Calculated properties

a regular As-As bond near the Al<sub>2</sub>O<sub>3</sub>/As-terminated GaAs(001) interface (1.0 Å into the GaAs from interface 1, the upper As-terminated (001) face of GaAs against Al2O3, total charge 0, reaction: among the atoms of As-As + HF, a step that breaks As-H and forms As-H) was studied in HISS (remark: one path at one site in one model; not checked against measurements), where its reaction energy equals 0.59 eV.
Within r²SCAN, a Si dangling bond (backed by one Ge, one O and one Si) near the interface of HfO<sub>2</sub>/SiO<sub>2</sub> on Si<sub>0.75</sub>Ge<sub>0.25</sub>(001) strained to Si (0.6 Å into the Si0.75Ge0.25 from interface 1, the upper (001) face of Si0.75Ge0.25 against SiO2, total charge 0, reaction: Si• + H2O → Si-OH + H) (remark: one path at one site in one model; the released atom ends up bonded, not free; an end point may not be fully relaxed; the path dips below its start; the products have a lower arrangement; not checked against measurements) is found to have a reaction energy of -0.26 eV.
Within RPBE, a regular Hf-O bond near the interface of monoclinic HfO<sub>2</sub>(001) on amorphous SiO<sub>2</sub> (0.1 Å into the monoclinic HfO2 from interface 2, total charge 0, reaction: among the atoms of Hf-O + H2, a step that breaks Si-O and H-H and forms Si-H, Si-O and O-H) (remark: one path at one site in one model; not checked against measurements) is found to have a reaction energy of 1.39 eV.